First-principles data

At the WC level, a gallium substitutional on zinc in Au3SrZn2 (P6/mmm) (1 out of 12) (remark: doubtful: it includes the strain energy of another functional's geometry) shows a substitution energy of -0.13 eV. According to r²SCAN, V substituting for Mn in MnFeCo3Ni3 (Pmmm) (1 in 4) (remark: doubtful) has a density of states within about 0.4 eV of the Fermi level of 0.709 states/eV per atom, a spin polarisation near the Fermi level of -53.55 %, a net spin moment of the cell of 48.97 μB and a largest spin moment on one atom of 3.528 μB. According to PBEsol+DMFT, the (100) surface of LaPdNiSb2 (P4/nmm) (4.6 Å film) has a largest lasting moment of a d shell in the paramagnet of 0.088 μB, a largest instantaneous moment of a d shell of 1.008 μB and a mass enhancement of the quasiparticles of 1.168. At the r²SCAN level, a neutral vacancy on the arsenic sublattice (site 5 of 7) in AlAs7Ga5In (R3m) (42-site supercell) shows a calculated gap between filled and empty levels of 0.000 eV. At the PBEsol level, Ag7AuBi2In4Sb2 (Cm) shows a density of states within about 0.4 eV of the Fermi level of 0.362 states/eV per atom. According to PBEsol, the (010) Al4Ca2CuPd surface (Amm2) (thickness t = 10.4 Å) has a work function of 3.79 eV. According to r2SCAN+D3(BJ), a tantalum substitutional on titanium (site 1 of 2) in AlC2SiTi4 (P-6m2) (1 out of 16) has a substitution energy of 0.32 eV. At the SevenNet-0 (machine-learned potential) level, Ti4Fe4CoIr3In4 (P-43m) shows a volume of 15.0 Å³ per atom.